Calculated properties

ordered Cs2Hg0.5Cd0.5Te [R-3m], neutral Cd-on-Hg antisite, -2% equibiaxial strain in (0001) ∥ cubic {111}, supercell size: 32 atoms, pure elemental reservoirs by PET-OMat-S+D3(BJ) (machine-learned potential) -> defect formation enthalpy ΔHf 0.64 eV
Co3Sr2BaO6 [C2] by rigid-ion Morse (force field) -> shear modulus (VRH average) 24.55 GPa, aggregate Young's modulus Y (VRH) 66.06 GPa, highest phonon frequency at q = 0 for the cell used in the calculation 663.0 cm⁻¹, energy relative to the composition-weighted average of BaCoO2 and SrCoO2 in their P3121 forms -0.519 meV atom⁻¹, Poisson's ratio (Voigt–Reuss–Hill average) 0.346, aggregate compressional wave velocity VP 4.543 km/s
ordered KCl0.75Br0.25 [R-3m], S substituting for Br, on 1 of 4 sublattice sites by DFT (PBEsol) -> calculated largest gap near EF 3.585 eV, calculated energy gap between occupied and unoccupied states 0.000 eV
GaAlP2 [R3m], neutral Ga-on-P antisite (next to 3 Al and 1 Ga), 28-atom cell by DFT (r2SCAN) -> total magnetization of the cell 2 μB, largest atomic spin magnetic moment 0.286 μB
VRhSn2Te6, 2D sheet by DFT (r2SCAN) -> largest atomic spin magnetic moment 1.897 μB
Mg6SeSTe4 [Cm] by HSEsol -> calculated band gap 1.13 eV
ScAgKCsCl6 [F-43m], Mg substituting for Ag, on 1 of 4 sublattice sites by DFT (r2SCAN) -> substitutional energy -1.27 eV
Au3Bi [Pmmn], (100) surface, 7.0 Å film by MS2 (remark: doubtful: it includes the strain energy of another functional's geometry) -> surface formation energy 0.93 J/m^2
ordered CsPbBr0.5Cl2.5 [I4/mmm] by DFT (r2SCAN) -> calculated band gap 2.30 eV
AlGaSb2 [P-4m2] by PET-MAD-S 1.6+D3(BJ) (machine-learned potential) -> energy relative to the composition-weighted average of AlSb and GaSb in their F-43m forms 5.776 meV atom⁻¹
(0001)-oriented hexagonal moly disilicide surface, 11.0 Å thin film by hybrid DFT (HSE06) -> E_vac − EF 4.17 eV; vs experimental value: MoSi2 (I4/mmm): work function = 4.73 eV
MoSiC2 [R3m], (11-20) surface, 4.7 Å film by PET-OMat-S (machine-learned potential) -> surface formation energy 1.87 J/m^2
(11-20)-oriented w-boron nitride surface [P63mc], 3.8 Å thin film by DFT (PBEsol) -> ionization potential (IP) 6.25 eV
(001)-oriented Cd3SSe2 surface [Immm], 5.9 Å thin film by DFT (r2SCAN) -> calculated band gap 0.00 eV
Ga2BAl3As6 [P31m] by GFN1-xTB (tight binding) -> volume 20.7 Å3/atom
(11-20)-oriented ordered In0.5Ga0.5Te surface [R-3m], 8.5 Å thin film by DFT (r2SCAN) (remark: doubtful: it includes the strain energy of another functional's geometry) -> surface formation energy 0.17 J/m^2